Relaxed structures from a DFT study of interstitial Ni at the As core of the perfect 60° dislocation in GaAs (F-43m)

They can include metastable forms and reference structures, such as a clean host or a free molecule. Learned potentials proposed many of the starting structures, and made any amorphous part.

The defect in the dipole's cell (As288Ga288Ni, charge +1), relaxed in r2SCAN:
577
Lattice="18.9511 -19.7375 -0.8986 22.6495 19.7375 0.508 0 0 16.0337" pbc="T T T"
As 24.823 -0.433 -0.224
As 23.016 -3.709 0.014
Ga 18.34 -2.879 -0.002
Ga 25.322 -2.87 0.016
Ga 23.184 -6.174 0.142
As 16.103 -3.758 0.092
As 20.647 -16.863 0.203
Ga 23.035 -16.033 0.191
As 23.197 -13.565 0.228
Ga 25.566 -12.778 0.241
As 25.613 -10.282 0.226
Ga 20.931 -9.454 0.221
As 20.876 -6.992 0.163
As 27.959 -6.917 0.209
Ga 16.272 -6.198 0.223
As 30.335 -3.433 0.191
Ga 16.114 -16.035 0.269
As 16.276 -13.581 0.327
Ga 18.582 -12.741 0.265
As 18.626 -10.285 0.267
Ga 27.955 -9.435 0.274
Ga 30.3 -5.988 0.275
Ga 14.071 -9.479 0.384
As 14.012 -7.056 0.387
Ga 11.641 -3.008 0.407
As 11.125 -0.632 0.364
As 11.788 -10.289 0.512
Ga 32.873 -2.738 0.496
Ga 9.476 -6.364 0.618
As 7.164 -7.049 0.724
As 9.468 -3.982 0.741
As 40.42 -0.436 0.663
As 33.497 -0.317 0.741
Ga 35.905 0.445 0.695
As 36.454 2.868 0.84
Ga 5.169 -2.858 0.87
Ga 1.191 0.44 1.045
Ga 32.137 3.97 1.008
Ga 34.446 7.043 0.961
As 5.708 -0.442 1.064
Ga 8.139 0.325 1.051
As 8.834 2.74 1.121
As 29.902 3.11 1.146
As 32.132 6.358 1.062
Ga 27.566 7.076 1.243
Ga 29.817 10.281 1.164
Ga 11.362 3.46 1.284
As 11.325 6.009 1.26
Ga 13.661 6.93 1.334
As 13.661 9.451 1.279
As 27.525 9.496 1.258
Ga 25.333 13.588 1.338
Ga 25.45 3.743 1.418
As 18.414 6.156 1.415
As 25.317 6.188 1.356
Ga 20.718 6.985 1.408
As 20.674 9.446 1.379
Ga 16.006 10.275 1.352
Ga 22.977 10.282 1.352
As 23.029 12.739 1.38
As 16.065 12.763 1.356
Ga 18.424 13.558 1.397
As 25.503 16.04 1.418
As 16.269 2.839 1.483
As 23.215 2.86 1.512
Ga 18.569 3.69 1.504
As 18.619 16.023 1.459
Ga 20.992 16.864 1.465
As 14.446 -0.536 1.554
Ga 16.679 0.388 1.675
Ga 23.623 0.421 1.738
As 21.366 -0.44 1.757
As 28.272 -0.358 1.776
As 19.52 -3.714 2.025
Ga 21.798 -2.882 1.988
As 26.604 -3.656 2.065
Ga 14.93 -2.924 2.071
Ga 28.948 -2.77 2.123
Ga 30.266 0.904 2.068
Ga 19.539 -16.026 2.216
Ga 22.048 -12.74 2.235
As 22.098 -10.273 2.226
Ga 24.43 -9.462 2.222
As 17.423 -7.013 2.228
As 24.392 -6.983 2.16
Ga 19.702 -6.17 2.158
Ga 26.716 -6.136 2.187
As 17.199 -16.884 2.256
As 19.715 -13.567 2.259
Ga 15.181 -12.727 2.343
As 29.12 -10.316 2.296
Ga 17.486 -9.46 2.275
As 31.476 -6.885 2.309
As 15.201 -10.293 2.373
Ga 12.871 -6.259 2.407
As 12.743 -3.846 2.393
Ga 10.642 -9.518 2.537
Ga 33.853 -6.121 2.455
As 34.012 -3.636 2.506
As 10.615 -7.12 2.596
Ga 36.447 -2.862 2.569
As 36.964 -0.431 2.686
Ga 39.345 0.421 2.675
Ga 6.075 -6.206 2.752
Ga 8.46 -3.091 2.788
Ga 32.566 0.73 2.788
As 6.158 -3.776 2.853
Ga 35.455 3.791 2.86
As 35.541 6.212 2.944
As 2.268 -0.415 3.042
As 33.167 3.086 2.982
As 9.043 -0.723 3.09
Ga 4.649 0.433 3.068
As 5.208 2.86 3.099
Ga 7.659 3.616 3.128
Ga 30.999 7.117 3.089
As 30.967 9.517 3.146
Ga 28.764 3.906 3.168
As 7.766 6.108 3.159
As 28.721 6.312 3.229
Ga 10.143 6.893 3.24
As 12.672 2.71 3.329
As 24.116 9.457 3.349
Ga 12.489 10.322 3.262
Ga 26.397 10.306 3.278
As 26.427 12.742 3.327
Ga 13.148 0.241 3.44
As 26.601 2.913 3.427
Ga 14.992 3.64 3.438
As 14.884 6.126 3.363
As 21.887 6.16 3.417
Ga 17.211 6.969 3.404
Ga 24.166 7.008 3.364
As 17.182 9.446 3.365
Ga 19.511 10.265 3.382
As 19.572 12.731 3.399
Ga 21.901 13.565 3.393
Ga 24.431 16.889 3.437
As 19.77 2.859 3.534
Ga 22.045 3.704 3.501
As 22.096 16.023 3.459
As 17.897 -0.442 3.728
Ga 20.161 0.411 3.72
Ga 27.045 0.497 3.728
As 24.825 -0.433 3.784
As 23.018 -3.71 4.02
Ga 18.336 -2.877 4.006
Ga 25.323 -2.87 4.025
Ga 23.185 -6.175 4.147
As 16.096 -3.749 4.094
As 20.644 -16.863 4.215
Ga 23.031 -16.032 4.21
As 23.194 -13.564 4.242
As 25.611 -10.281 4.239
Ga 20.932 -9.454 4.226
As 20.877 -6.992 4.168
As 27.958 -6.918 4.215
Ga 16.269 -6.191 4.23
As 30.335 -3.434 4.198
Ga 16.112 -16.035 4.267
As 16.276 -13.581 4.332
Ga 25.56 -12.776 4.261
Ga 18.582 -12.742 4.268
As 18.627 -10.287 4.271
Ga 27.954 -9.436 4.279
Ga 30.299 -5.99 4.281
Ga 14.071 -9.478 4.392
As 14.012 -7.055 4.395
Ga 11.642 -3.014 4.421
As 11.132 -0.64 4.391
As 11.788 -10.289 4.518
Ga 32.872 -2.739 4.503
Ga 9.476 -6.367 4.627
As 7.163 -7.05 4.732
As 40.42 -0.436 4.669
As 33.496 -0.318 4.747
Ga 35.904 0.444 4.699
As 9.468 -3.985 4.753
As 36.453 2.867 4.843
Ga 5.169 -2.857 4.883
Ga 32.137 3.971 5.017
Ga 34.446 7.044 4.968
As 5.705 -0.441 5.078
Ga 8.133 0.329 5.079
Ga 1.191 0.44 5.05
As 32.133 6.358 5.07
As 8.824 2.741 5.152
As 29.902 3.111 5.155
Ga 29.817 10.281 5.172
Ga 11.358 3.452 5.298
As 11.318 6.005 5.265
Ga 13.654 6.927 5.341
Ga 27.566 7.076 5.251
As 13.659 9.448 5.287
As 27.525 9.495 5.266
Ga 25.332 13.588 5.347
Ga 25.452 3.743 5.425
As 18.409 6.154 5.421
As 25.318 6.188 5.364
Ga 20.715 6.983 5.415
As 20.672 9.445 5.386
Ga 16.004 10.273 5.36
Ga 22.976 10.281 5.36
As 23.028 12.738 5.388
As 16.064 12.761 5.364
Ga 18.423 13.557 5.405
As 25.502 16.04 5.427
As 16.248 2.838 5.49
As 23.217 2.859 5.518
Ga 18.554 3.688 5.511
As 18.618 16.022 5.466
Ga 20.992 16.863 5.471
As 14.438 -0.532 5.57
Ga 16.673 0.39 5.686
Ga 23.623 0.42 5.745
As 21.367 -0.442 5.762
As 28.274 -0.358 5.784
As 19.52 -3.717 6.03
Ga 21.798 -2.883 5.994
As 26.605 -3.657 6.073
Ga 14.929 -2.922 6.08
Ga 28.949 -2.771 6.131
Ga 30.268 0.904 6.077
Ga 19.513 -16.022 6.213
Ga 22.04 -12.733 6.243
As 22.095 -10.268 6.233
Ga 24.426 -9.454 6.23
As 17.424 -7.017 6.23
As 24.391 -6.978 6.168
Ga 19.702 -6.173 6.164
Ga 26.718 -6.137 6.196
As 17.182 -16.884 6.259
As 19.709 -13.565 6.266
As 29.119 -10.307 6.303
Ga 17.488 -9.463 6.28
As 31.476 -6.881 6.317
Ga 15.183 -12.729 6.35
As 15.202 -10.294 6.381
Ga 12.873 -6.263 6.417
As 12.746 -3.85 6.405
Ga 10.643 -9.523 6.544
Ga 33.853 -6.12 6.462
As 34.011 -3.635 6.514
As 10.617 -7.126 6.601
Ga 36.445 -2.862 6.575
As 36.96 -0.431 6.692
Ga 39.338 0.42 6.678
Ga 6.075 -6.21 6.76
Ga 8.458 -3.093 6.8
Ga 32.568 0.73 6.796
As 6.156 -3.78 6.863
Ga 35.46 3.79 6.867
As 2.26 -0.417 7.05
As 33.17 3.085 6.99
As 35.541 6.211 6.951
As 9.034 -0.726 7.114
Ga 4.638 0.434 7.078
As 5.202 2.859 7.119
Ga 30.999 7.115 7.097
Ga 7.668 3.613 7.166
Ga 28.763 3.905 7.177
As 7.768 6.109 7.179
As 28.72 6.311 7.238
Ga 10.143 6.906 7.24
As 30.967 9.516 7.154
Ga 12.489 10.327 7.267
Ga 26.396 10.305 7.286
As 26.426 12.74 7.335
As 12.648 2.714 7.361
As 26.6 2.913 7.436
As 14.883 6.127 7.369
As 21.887 6.16 7.424
Ga 17.212 6.968 7.411
Ga 24.165 7.007 7.372
As 17.182 9.446 7.373
As 24.115 9.456 7.356
Ga 19.511 10.265 7.39
As 19.571 12.731 7.407
Ga 21.9 13.564 7.401
Ga 24.428 16.887 7.445
Ga 13.136 0.238 7.46
As 19.776 2.856 7.532
Ga 14.978 3.64 7.453
Ga 22.049 3.703 7.505
As 22.093 16.023 7.467
As 17.902 -0.445 7.733
Ga 20.164 0.408 7.725
Ga 27.045 0.497 7.736
As 24.825 -0.434 7.791
As 23.016 -3.709 8.029
Ga 18.338 -2.881 8.012
Ga 25.323 -2.871 8.033
As 16.103 -3.765 8.093
As 20.603 -16.862 8.21
Ga 22.967 -16.023 8.193
As 23.185 -13.559 8.246
As 25.607 -10.272 8.246
Ga 20.931 -9.454 8.236
As 20.876 -6.993 8.177
As 27.959 -6.92 8.225
Ga 16.273 -6.203 8.234
Ga 23.184 -6.173 8.156
As 30.335 -3.433 8.207
Ga 16.115 -16.035 8.28
As 16.276 -13.581 8.342
Ga 25.553 -12.762 8.27
Ga 18.581 -12.743 8.278
As 18.626 -10.287 8.281
Ga 27.955 -9.439 8.293
Ga 30.299 -5.989 8.29
Ga 14.071 -9.48 8.4
As 14.013 -7.058 8.405
Ga 11.643 -3.017 8.43
As 11.123 -0.645 8.414
As 11.788 -10.29 8.527
Ga 32.873 -2.738 8.511
Ga 9.477 -6.378 8.632
As 7.163 -7.055 8.739
As 40.408 -0.437 8.675
Ga 35.906 0.445 8.709
As 9.473 -3.999 8.755
As 33.497 -0.318 8.756
Ga 5.158 -2.87 8.892
As 36.454 2.867 8.854
Ga 32.139 3.97 9.025
Ga 34.446 7.043 8.977
As 5.674 -0.457 9.088
Ga 8.086 0.306 9.098
Ga 1.173 0.439 9.052
As 32.133 6.357 9.079
As 8.769 2.703 9.239
As 29.903 3.11 9.163
Ga 29.816 10.277 9.179
Ga 11.391 3.516 9.337
As 11.332 6.043 9.264
Ga 13.664 6.953 9.341
Ga 27.565 7.074 9.259
As 13.664 9.466 9.294
As 27.524 9.493 9.274
Ga 25.45 3.742 9.434
As 18.413 6.152 9.427
As 25.316 6.187 9.373
Ga 20.717 6.983 9.423
As 20.672 9.444 9.394
Ga 16.009 10.282 9.368
Ga 22.975 10.28 9.368
As 23.026 12.736 9.396
As 16.066 12.767 9.372
Ga 18.425 13.56 9.413
Ga 25.329 13.584 9.355
As 25.493 16.034 9.436
As 16.273 2.835 9.484
As 23.215 2.859 9.526
Ga 18.572 3.685 9.509
As 18.616 16.024 9.474
Ga 20.987 16.863 9.478
As 14.462 -0.57 9.56
Ga 16.681 0.381 9.694
As 21.367 -0.441 9.77
As 28.273 -0.358 9.793
Ga 23.624 0.42 9.753
As 19.52 -3.717 10.04
Ga 21.797 -2.883 10.003
As 26.604 -3.656 10.082
Ga 14.94 -2.948 10.08
Ga 28.949 -2.77 10.14
Ga 30.267 0.903 10.085
Ga 19.521 -16.023 10.235
As 22.095 -10.269 10.244
Ga 24.425 -9.453 10.24
As 17.424 -7.017 10.241
As 24.39 -6.977 10.178
Ga 19.702 -6.173 10.174
Ga 26.717 -6.136 10.204
As 17.187 -16.884 10.274
As 19.708 -13.565 10.277
Ga 22.039 -12.736 10.254
As 29.118 -10.324 10.316
Ga 17.487 -9.463 10.29
As 31.475 -6.882 10.326
Ga 15.182 -12.729 10.36
As 15.202 -10.295 10.39
Ga 12.87 -6.263 10.426
As 12.746 -3.851 10.416
Ga 33.854 -6.119 10.471
As 34.011 -3.634 10.523
Ga 10.642 -9.523 10.555
As 10.615 -7.126 10.613
Ga 36.446 -2.861 10.585
As 36.961 -0.431 10.703
Ga 39.34 0.42 10.692
Ga 6.074 -6.216 10.767
Ga 8.463 -3.118 10.801
Ga 32.568 0.73 10.805
As 6.157 -3.789 10.868
Ga 35.46 3.79 10.877
As 33.17 3.085 10.999
As 35.541 6.211 10.961
As 9.037 -0.758 11.102
As 2.231 -0.42 11.056
Ga 4.596 0.426 11.077
As 5.082 2.858 11.102
Ga 7.486 3.616 11.137
Ga 30.999 7.115 11.106
Ga 28.763 3.904 11.185
As 7.748 6.102 11.175
As 28.72 6.311 11.246
As 30.967 9.515 11.163
As 12.817 2.62 11.315
Ga 10.143 6.875 11.257
Ga 12.485 10.326 11.277
Ga 26.395 10.302 11.294
As 26.425 12.737 11.343
Ni 10.452 2.816 11.443
As 26.6 2.913 11.444
Ga 15.062 3.692 11.449
As 14.889 6.161 11.377
As 21.887 6.159 11.432
Ga 17.224 6.978 11.418
Ga 24.165 7.006 11.38
As 17.188 9.454 11.381
As 24.114 9.455 11.365
Ga 19.515 10.268 11.398
As 19.572 12.733 11.415
Ga 21.899 13.564 11.409
Ga 13.196 0.16 11.478
As 19.774 2.857 11.544
Ga 22.047 3.703 11.515
As 22.087 16.022 11.475
Ga 24.417 16.884 11.452
As 17.907 -0.447 11.742
Ga 20.167 0.41 11.734
Ga 27.045 0.497 11.745
As 24.824 -0.433 11.8
As 23.016 -3.709 12.038
Ga 18.339 -2.883 12.023
Ga 25.323 -2.87 12.041
As 16.102 -3.761 12.11
As 20.614 -16.861 12.24
Ga 22.986 -16.026 12.239
Ga 20.931 -9.454 12.246
As 20.876 -6.992 12.187
As 27.959 -6.918 12.233
Ga 16.272 -6.2 12.246
Ga 23.183 -6.173 12.166
As 30.335 -3.433 12.216
Ga 16.115 -16.036 12.292
As 23.187 -13.56 12.26
Ga 25.554 -12.763 12.269
Ga 18.581 -12.743 12.289
As 18.626 -10.287 12.291
As 25.608 -10.273 12.256
Ga 27.955 -9.437 12.296
Ga 30.299 -5.988 12.299
As 16.276 -13.582 12.352
Ga 14.071 -9.48 12.409
As 14.013 -7.058 12.413
Ga 11.639 -3.005 12.439
As 11.124 -0.627 12.408
As 11.787 -10.29 12.537
Ga 32.873 -2.738 12.521
Ga 9.477 -6.375 12.645
As 7.163 -7.053 12.749
As 40.411 -0.435 12.69
Ga 35.906 0.445 12.719
As 9.472 -3.995 12.772
As 33.497 -0.317 12.766
Ga 5.15 -2.882 12.893
As 36.454 2.867 12.864
Ga 8.035 0.285 13.045
As 8.695 2.667 13.039
Ga 32.138 3.97 13.034
Ga 34.446 7.043 12.986
As 5.646 -0.469 13.08
Ga 1.178 0.44 13.074
As 32.133 6.357 13.088
As 29.902 3.11 13.172
Ga 29.816 10.278 13.189
Ga 11.615 3.563 13.318
As 11.367 6.066 13.296
Ga 27.565 7.075 13.268
As 13.675 9.482 13.305
As 27.524 9.494 13.283
Ga 25.45 3.743 13.442
As 18.414 6.155 13.438
As 25.316 6.187 13.381
Ga 13.686 6.978 13.369
Ga 20.718 6.984 13.432
As 20.672 9.445 13.403
Ga 16.018 10.291 13.377
Ga 22.975 10.279 13.377
As 23.025 12.735 13.405
As 16.07 12.774 13.381
Ga 18.428 13.564 13.423
Ga 25.327 13.58 13.363
As 25.487 16.03 13.441
As 16.273 2.84 13.504
As 23.215 2.86 13.536
Ga 18.573 3.689 13.528
As 18.618 16.027 13.484
Ga 20.99 16.865 13.491
As 14.472 -0.563 13.594
Ga 16.692 0.388 13.7
As 21.367 -0.441 13.781
As 28.273 -0.358 13.802
Ga 23.624 0.42 13.762
As 19.521 -3.717 14.05
Ga 21.798 -2.882 14.012
As 26.604 -3.656 14.09
Ga 14.94 -2.945 14.104
Ga 28.948 -2.77 14.149
Ga 30.267 0.904 14.095
Ga 24.426 -9.454 14.25
As 24.391 -6.978 14.187
Ga 19.702 -6.173 14.183
Ga 26.717 -6.136 14.213
As 17.186 -16.883 14.287
Ga 19.519 -16.023 14.252
As 19.709 -13.565 14.288
Ga 22.041 -12.734 14.264
As 22.095 -10.269 14.253
As 29.123 -10.305 14.323
Ga 17.487 -9.462 14.3
As 17.423 -7.015 14.252
As 31.477 -6.878 14.336
Ga 15.182 -12.729 14.37
As 15.201 -10.294 14.399
Ga 12.87 -6.263 14.433
As 12.746 -3.851 14.42
Ga 33.855 -6.117 14.482
As 34.012 -3.634 14.533
Ga 10.642 -9.523 14.564
As 10.615 -7.126 14.624
Ga 36.447 -2.861 14.595
As 36.961 -0.43 14.714
Ga 39.34 0.42 14.704
Ga 6.076 -6.209 14.776
Ga 8.459 -3.087 14.81
Ga 32.568 0.73 14.814
As 6.158 -3.779 14.875
Ga 35.46 3.79 14.887
As 33.17 3.085 15.008
As 35.541 6.211 14.97
As 9.036 -0.715 15.086
As 2.26 -0.416 15.068
Ga 4.638 0.436 15.097
As 5.217 2.859 15.112
Ga 7.69 3.615 15.121
Ga 30.998 7.115 15.115
Ga 28.762 3.905 15.193
As 7.781 6.11 15.168
As 30.967 9.516 15.172
As 28.72 6.311 15.255
Ga 10.155 6.908 15.273
Ga 12.492 10.332 15.29
Ga 26.397 10.305 15.303
As 12.714 2.714 15.376
As 14.896 6.136 15.389
As 21.887 6.161 15.442
Ga 17.221 6.975 15.431
Ga 24.166 7.008 15.389
As 17.187 9.452 15.39
As 24.115 9.457 15.374
Ga 19.515 10.268 15.408
As 19.574 12.733 15.424
As 26.427 12.741 15.352
Ga 21.901 13.566 15.419
Ga 13.155 0.228 15.458
As 26.599 2.913 15.453
Ga 15.025 3.65 15.473
Ga 22.049 3.705 15.526
As 22.094 16.024 15.485
Ga 24.428 16.888 15.463
As 19.776 2.858 15.558
Ga 20.167 0.411 15.746
As 17.906 -0.443 15.753
Ga 27.044 0.497 15.754
